{"compound": "(-111)-oriented monoclinic HfO2 after surface hydroxylation (2.3 × 10¹⁴ terminal and 2.3 × 10¹⁴ bridging OH groups/cm²)", "system": "O atom (in CH3O3S; bonded to S; accepting an H bond from O) of the adsorbed product of the step OH* + MeSO3H → O3SMe* + H2O, coverage 0.76 per nm²", "method": "r2SCAN ΔSCF on r2SCAN+rVV10 geometries", "remark": "its lab check passed, but had no case like this; the product may have lower forms", "O 1s BE (vs. E_vac of the adsorbate-free surface, one-point calibration to experiment) [eV]": 537.30, "binding energy offset of the oxygen 1s photoemission peak from the substrate's own peak [eV]": 2.10, "initial-state part of BE(O 1s) − BE(substrate O 1s) [eV]": 0.79, "final-state term of ΔEB(O 1s) relative to the substrate peak [eV]": 1.31}
{"compound": "α-cristobalite SiO2(101) slab with single (Q3) silanols at a coverage of 4.9 nm⁻²", "system": "O atom (in F4HOW; bonded to H and W; donating an H bond to O) of the adsorbed product of the step O-WF5* + H2O → O-WF4(OH)* + HF (earlier: WF6 binds at O-H and loses F as HF), coverage 0.61 per nm²", "method": "r2SCAN ΔSCF on r2SCAN+rVV10 geometries", "remark": "its lab check passed, but had no case like this; the product may have lower forms", "O 1s BE (vs. E_vac of the adsorbate-free surface, one-point calibration to experiment) [eV]": 538.36, "binding energy offset of the oxygen 1s photoemission peak from the substrate's own peak [eV]": 0.39, "initial-state part of BE(O 1s) − BE(substrate O 1s) [eV]": 1.09, "final-state term of ΔEB(O 1s) relative to the substrate peak [eV]": -0.70}